{"formula": "Ge2TiSiO8", "sg": "Pmmm", "xc": "optB86b-vdW+U", "remark": "doubtful: it includes the strain energy of another functional's geometry", "mixing energy relative to GeSiO4 and GeTiO4 in the Pmmm structure [meV/atom]": 13.24}